DFT results

Formula & Symmetry & Case & Theory & Remark & Result \\
\hline
cubic CeNi$_3$ & Pm$\bar{3}$m & - & r2SCAN+rVV10 & - & calculated density 9.39 g/cm3; E$_{coh}$ per atom 4.95 eV per atom; total density of states (TDOS) at E$_F$ 0.523 per eV per atom \\
triclinic EuIn$_{11}$Ge$_6$Te$_{35}$I & P1 & - & r2SCANh & - & r²SCANh bandgap E$_g$ 1.18 eV \\
rhombohedral LaBiAl$_2$O$_6$ & R3 & - & HSE06 & - & volume per atom 10.9 Å³/atom \\
triclinic Li$_3$V$_4$O$_{12}$ & P$\bar{1}$ & - & HSE06 & - & calculated energy band gap 2.37 eV \\
trigonal Sc$_3$Hf$_2$TiC$_4$ & P3m1 & - & r²SCAN & - & calculated density 6.54 g/cm3; decomposition energy ΔE$_d$ (compound minus competing phases) 29 meV/atom; E$_{coh}$ per atom 6.79 eV per atom; total density of states (TDOS) at E$_F$ 0.43 per eV per atom \\
orthorhombic Sc$_2$CoAs & Pmmn & - & r²SCAN & - & volume per atom 19.2 Å³/atom \\
hexagonal FeW$_7$Se$_{16}$ & P$\bar{6}$m2 & - & r²SCAN & the magnetic order is undecided & net spin moment 0.08 μ_B/atom \\
monoclinic Ca$_2$(C$_2$)(CN$_2$) & C2/m & - & PBEsol & - & volume per atom 15.0 Å³/atom \\
MgRe2N4 & P-3m1 & (0001) surface & r²SCAN & - & surface energy γ 0.09 J m⁻² \\
hexagonal Ti$_3$Au$_3$C$_2$ & P6$_3$/mmc & - & r²SCAN & - & shear modulus G 69 GPa; elastic modulus (E) 183 GPa \\
orthorhombic BaCd$_4$Al$_{12}$TeSe$_8$S$_{12}$ & Fmm2 & - & r²SCAN & - & calculated density 3.57 g/cm3; decomposition energy ΔE$_d$ (compound minus competing phases) 37 meV/atom; E$_{coh}$ per atom 3.93 eV per atom \\
orthorhombic Ca$_2$Be(SO$_4$)F$_4$ & Amm2 & - & HSE06 & - & calculated energy band gap 8.24 eV \\